Crystal; Symmetry; Method; Remark; Result
niobium vanadium carbide (NbVC); P3m1; PET-OMat-S (machine-learned potential); -; bulk modulus K 207 GPa
InAl3As4; P-43m; DFT-PBEsol; without LO-TO splitting; highest phonon wavenumber at q = 0 (without LO–TO splitting) 360 cm^-1
magnesium zinc selenide (MgZnSe2); P3m1; MS2; -; directionally averaged hole effective mass (harmonic mean) 0.387 mₑ
calcium magnesium germanide (CaMgGe); F-43m; DFT (LDA); -; energy of mixing ΔE_mix (reference states: Mg2Ge and Ca2Ge, both in space group Fm-3m) -76.79 meV atom⁻¹